Relaxed structures from a DFT study of Si on B's site next to a vacancy of B in BN (F-43m)

They can include metastable forms, forms that only their symmetry keeps from distorting, and reference structures, such as a clean host or a free molecule. Many lattices were held, and may come from another functional. Learned potentials proposed many of the starting structures, and made any amorphous part.

A supercell with the defect (46 B, 48 N and 1 Si atoms, charge +1, net moment 3 μB), relaxed in r2SCAN:
95
Lattice="7.2196 -3.6098 3.6098 7.2196 -1.8049 -5.4147 0 9.0245 -1.8049" pbc="T T T"
N 6.319 6.315 -6.318
B 7.222 1.803 -5.41
B 8.998 3.572 -5.418
B 7.22 5.412 -5.417
B 5.417 7.215 -5.409
N 8.119 -0.891 -4.506
N 6.33 0.913 -4.486
N 9.92 0.891 -4.505
N 8.116 2.692 -4.51
N 6.324 4.509 -4.516
N 4.515 6.313 -4.512
N 11.635 2.609 -4.411
N 9.869 4.439 -4.444
B 9.003 -1.783 -3.607
B 7.221 0.006 -3.596
B 10.83 -0.001 -3.607
B 5.413 1.809 -3.6
B 9.019 1.793 -3.599
B 12.644 1.803 -3.609
B 7.215 3.605 -3.61
B 10.823 3.573 -3.563
B 5.42 5.41 -3.619
B 8.997 5.417 -3.581
B 3.609 7.219 -3.616
N 8.129 -2.709 -2.712
N 6.321 -0.903 -2.708
N 9.929 -0.904 -2.704
N 13.553 -0.892 -2.708
N 4.511 0.905 -2.708
N 8.124 0.898 -2.698
N 11.729 0.891 -2.696
N 6.32 2.698 -2.714
N 9.914 2.686 -2.676
N 4.515 4.494 -2.729
N 8.119 4.507 -2.704
N 11.734 4.508 -2.7
N 2.702 6.316 -2.722
N 6.338 6.316 -2.732
N 11.803 -2.645 -2.64
B 12.664 -3.604 -1.758
B 7.225 -1.803 -1.813
B 10.828 -1.776 -1.772
B 5.418 0.004 -1.81
B 9.023 0.001 -1.798
B 12.641 0.001 -1.801
B 3.606 1.812 -1.811
B 7.217 1.802 -1.802
B 10.826 1.793 -1.79
B 1.806 3.61 -1.812
B 5.405 3.608 -1.812
B 9.017 3.607 -1.792
B 3.634 5.381 -1.835
B 7.212 5.425 -1.806
B 1.779 7.217 -1.84
N 6.396 4.427 -1.001
N 4.567 6.267 -1.039
N 9.927 -2.708 -0.899
N 4.515 -0.896 -0.917
N 8.124 -0.903 -0.904
N 11.732 -0.896 -0.894
N 2.706 0.914 -0.915
N 6.318 0.903 -0.903
N 9.926 0.895 -0.898
N 0.91 2.715 -0.899
N 4.513 2.71 -0.903
N 8.119 2.702 -0.901
N 2.713 4.509 -0.904
N 9.924 4.513 -0.903
N 0.908 6.316 -0.905
B 10.827 -3.609 0.008
B 5.45 -1.825 -0.034
B 9.019 -1.801 0.003
B 3.614 0.029 -0.035
B 7.221 0.002 -0.005
B 10.828 -0.003 -0.002
B 1.802 1.808 -0.004
B 5.416 1.811 -0.005
B 9.022 1.798 0
B 3.612 3.608 -0.007
B 7.206 3.613 0.006
Si 3.656 7.174 -0.009
N 2.655 -0.846 0.844
N 8.117 -2.707 0.901
N 6.322 -0.903 0.898
N 9.926 -0.902 0.9
N 4.516 0.904 0.901
N 8.124 0.902 0.901
N 6.315 2.71 0.902
N 8.108 4.514 0.89
B 9.018 -3.606 1.798
B 7.219 -1.803 1.793
B 5.452 0.032 1.801
B 7.224 1.808 1.801
B 7.213 5.4 1.803
N 6.411 -2.608 2.806

A supercell with the defect (46 B, 48 N and 1 Si atoms, charge +1, net moment 3 μB), relaxed in HSE06:
95
Lattice="7.2196 -3.6098 3.6098 7.2196 -1.8049 -5.4147 0 9.0245 -1.8049" pbc="T T T"
N 6.318 6.315 -6.318
B 7.222 1.804 -5.41
B 8.997 3.572 -5.418
B 7.221 5.412 -5.416
B 5.417 7.215 -5.409
N 8.118 -0.891 -4.506
N 6.329 0.913 -4.486
N 9.919 0.891 -4.506
N 8.115 2.693 -4.51
N 6.324 4.509 -4.516
N 4.515 6.313 -4.513
N 11.627 2.603 -4.405
N 9.868 4.438 -4.443
B 9.004 -1.782 -3.607
B 7.221 0.006 -3.596
B 10.829 -0.002 -3.607
B 5.413 1.809 -3.601
B 9.018 1.793 -3.6
B 12.646 1.797 -3.603
B 7.215 3.605 -3.61
B 10.817 3.576 -3.558
B 5.42 5.41 -3.619
B 8.998 5.417 -3.582
B 3.609 7.219 -3.616
N 8.129 -2.709 -2.713
N 6.32 -0.902 -2.709
N 9.929 -0.904 -2.705
N 13.553 -0.891 -2.708
N 4.511 0.905 -2.709
N 8.124 0.898 -2.699
N 11.73 0.891 -2.696
N 6.319 2.698 -2.714
N 9.913 2.687 -2.675
N 4.515 4.494 -2.73
N 8.119 4.508 -2.704
N 11.733 4.509 -2.701
N 2.703 6.315 -2.721
N 6.338 6.317 -2.733
N 11.805 -2.643 -2.639
B 12.662 -3.598 -1.755
B 7.225 -1.802 -1.814
B 10.828 -1.775 -1.773
B 5.416 0.004 -1.81
B 9.023 0.001 -1.798
B 12.64 0 -1.801
B 3.606 1.812 -1.812
B 7.217 1.802 -1.803
B 10.826 1.793 -1.789
B 1.806 3.611 -1.812
B 5.403 3.604 -1.817
B 9.016 3.607 -1.791
B 3.632 5.382 -1.837
B 7.216 5.427 -1.812
B 1.78 7.217 -1.84
N 6.399 4.423 -1.007
N 4.572 6.261 -1.036
N 9.927 -2.708 -0.9
N 4.516 -0.897 -0.916
N 8.124 -0.903 -0.905
N 11.733 -0.896 -0.894
N 2.705 0.914 -0.916
N 6.317 0.904 -0.903
N 9.926 0.895 -0.898
N 0.91 2.716 -0.901
N 4.513 2.71 -0.904
N 8.119 2.702 -0.9
N 2.712 4.509 -0.905
N 9.923 4.513 -0.903
N 0.908 6.317 -0.905
B 10.826 -3.608 0.008
B 5.449 -1.823 -0.035
B 9.019 -1.8 0.002
B 3.614 0.029 -0.036
B 7.221 0.003 -0.005
B 10.828 -0.003 -0.003
B 1.802 1.807 -0.004
B 5.415 1.81 -0.005
B 9.023 1.799 -0.001
B 3.605 3.603 -0.01
B 7.209 3.609 0.006
Si 3.657 7.174 -0.012
N 2.654 -0.845 0.842
N 8.117 -2.706 0.901
N 6.322 -0.903 0.898
N 9.926 -0.902 0.899
N 4.516 0.904 0.901
N 8.124 0.903 0.901
N 6.315 2.71 0.902
N 8.108 4.514 0.889
B 9.018 -3.606 1.797
B 7.224 -1.798 1.791
B 5.452 0.032 1.8
B 7.225 1.808 1.801
B 7.218 5.4 1.808
N 6.416 -2.602 2.81

A supercell with the defect (46 B, 48 N and 1 Si atoms, charge +1, net moment 3 μB), relaxed in PBEsol:
95
Lattice="7.2196 -3.6098 3.6098 7.2196 -1.8049 -5.4147 0 9.0245 -1.8049" pbc="T T T"
N 6.319 6.315 -6.316
B 7.222 1.802 -5.409
B 8.998 3.573 -5.418
B 7.22 5.412 -5.417
B 5.418 7.214 -5.41
N 8.119 -0.89 -4.506
N 6.331 0.913 -4.484
N 9.919 0.891 -4.504
N 8.116 2.691 -4.508
N 6.325 4.508 -4.516
N 4.515 6.312 -4.512
N 11.642 2.616 -4.416
N 9.864 4.433 -4.438
B 9.003 -1.784 -3.607
B 7.221 0.005 -3.597
B 10.831 -0.001 -3.607
B 5.415 1.809 -3.6
B 9.021 1.793 -3.599
B 12.641 1.807 -3.613
B 7.216 3.604 -3.607
B 10.829 3.567 -3.566
B 5.421 5.409 -3.619
B 8.998 5.416 -3.58
B 3.61 7.218 -3.617
N 8.13 -2.71 -2.713
N 6.322 -0.903 -2.708
N 9.929 -0.905 -2.704
N 13.554 -0.891 -2.707
N 4.512 0.904 -2.707
N 8.124 0.897 -2.697
N 11.728 0.89 -2.695
N 6.32 2.698 -2.712
N 9.913 2.684 -2.673
N 4.516 4.492 -2.731
N 8.119 4.506 -2.702
N 11.734 4.508 -2.699
N 2.702 6.316 -2.723
N 6.34 6.315 -2.735
N 11.809 -2.64 -2.634
B 12.668 -3.61 -1.761
B 7.227 -1.803 -1.814
B 10.829 -1.777 -1.772
B 5.42 0.005 -1.811
B 9.024 0 -1.797
B 12.642 0.001 -1.801
B 3.608 1.813 -1.809
B 7.218 1.803 -1.801
B 10.827 1.792 -1.79
B 1.806 3.609 -1.812
B 5.408 3.611 -1.806
B 9.016 3.606 -1.791
B 3.631 5.377 -1.839
B 7.209 5.422 -1.801
B 1.779 7.217 -1.84
N 4.567 6.267 -1.055
N 6.389 4.434 -0.994
N 9.928 -2.709 -0.899
N 4.514 -0.896 -0.917
N 8.124 -0.904 -0.903
N 11.733 -0.896 -0.893
N 2.706 0.914 -0.915
N 6.318 0.903 -0.902
N 9.925 0.894 -0.897
N 0.91 2.715 -0.899
N 4.514 2.709 -0.902
N 8.118 2.702 -0.9
N 2.713 4.509 -0.904
N 9.924 4.512 -0.902
N 0.909 6.317 -0.905
B 10.829 -3.611 0.008
B 5.455 -1.822 -0.038
B 9.019 -1.802 0.004
B 3.615 0.029 -0.034
B 7.222 0.001 -0.004
B 10.828 -0.004 -0.001
B 1.802 1.807 -0.004
B 5.416 1.811 -0.004
B 9.021 1.797 0
B 3.618 3.612 -0.002
B 7.201 3.617 0.004
Si 3.659 7.172 -0.006
N 2.652 -0.843 0.84
N 8.118 -2.707 0.902
N 6.321 -0.904 0.898
N 9.926 -0.902 0.9
N 4.516 0.904 0.902
N 8.124 0.902 0.902
N 6.315 2.709 0.903
N 8.108 4.515 0.888
B 9.018 -3.607 1.798
B 7.215 -1.81 1.797
B 5.452 0.032 1.801
B 7.224 1.81 1.8
B 7.208 5.403 1.799
N 6.404 -2.615 2.799

A supercell with the defect (46 B, 48 N and 1 Si atoms, charge +1, net moment 3 μB), relaxed in RPBE:
95
Lattice="7.2196 -3.6098 3.6098 7.2196 -1.8049 -5.4147 0 9.0245 -1.8049" pbc="T T T"
N 6.319 6.315 -6.317
B 7.221 1.802 -5.41
B 8.998 3.573 -5.418
B 7.22 5.412 -5.417
B 5.418 7.215 -5.41
N 8.119 -0.89 -4.506
N 6.331 0.913 -4.485
N 9.92 0.891 -4.505
N 8.116 2.691 -4.509
N 6.325 4.509 -4.516
N 4.515 6.312 -4.512
N 11.644 2.618 -4.419
N 9.865 4.435 -4.439
B 9.003 -1.784 -3.606
B 7.221 0.005 -3.597
B 10.83 -0.001 -3.607
B 5.414 1.809 -3.6
B 9.021 1.793 -3.599
B 12.642 1.807 -3.613
B 7.215 3.604 -3.608
B 10.829 3.569 -3.566
B 5.42 5.409 -3.619
B 8.998 5.417 -3.58
B 3.61 7.218 -3.616
N 8.13 -2.71 -2.713
N 6.321 -0.903 -2.708
N 9.929 -0.905 -2.704
N 13.554 -0.891 -2.707
N 4.512 0.904 -2.707
N 8.124 0.897 -2.698
N 11.729 0.891 -2.696
N 6.32 2.698 -2.712
N 9.913 2.684 -2.674
N 4.516 4.493 -2.73
N 8.119 4.506 -2.702
N 11.734 4.508 -2.7
N 2.703 6.316 -2.721
N 6.34 6.315 -2.734
N 11.807 -2.641 -2.636
B 12.666 -3.609 -1.761
B 7.227 -1.803 -1.813
B 10.829 -1.777 -1.772
B 5.42 0.004 -1.81
B 9.024 0 -1.798
B 12.642 0.001 -1.801
B 3.608 1.813 -1.81
B 7.218 1.803 -1.801
B 10.827 1.792 -1.79
B 1.806 3.61 -1.812
B 5.407 3.61 -1.807
B 9.017 3.606 -1.791
B 3.632 5.378 -1.837
B 7.21 5.423 -1.802
B 1.779 7.217 -1.84
N 6.388 4.435 -0.992
N 4.572 6.262 -1.045
N 9.927 -2.709 -0.899
N 4.515 -0.897 -0.916
N 8.124 -0.904 -0.903
N 11.733 -0.896 -0.893
N 2.706 0.914 -0.915
N 6.318 0.903 -0.902
N 9.925 0.895 -0.897
N 0.91 2.715 -0.899
N 4.514 2.709 -0.902
N 8.118 2.702 -0.9
N 2.713 4.509 -0.904
N 9.924 4.512 -0.902
N 0.908 6.317 -0.905
B 10.828 -3.61 0.008
B 5.453 -1.823 -0.035
B 9.019 -1.802 0.004
B 3.615 0.029 -0.034
B 7.222 0.001 -0.004
B 10.828 -0.004 -0.001
B 1.802 1.807 -0.004
B 5.416 1.811 -0.004
B 9.021 1.797 0.001
B 3.617 3.612 -0.004
B 7.202 3.616 0.005
Si 3.658 7.172 -0.007
N 2.653 -0.844 0.841
N 8.117 -2.707 0.902
N 6.321 -0.904 0.898
N 9.926 -0.902 0.9
N 4.516 0.904 0.901
N 8.123 0.902 0.902
N 6.315 2.71 0.902
N 8.108 4.515 0.889
B 9.018 -3.606 1.798
B 7.215 -1.809 1.796
B 5.451 0.032 1.801
B 7.224 1.81 1.8
B 7.209 5.402 1.799
N 6.401 -2.617 2.797
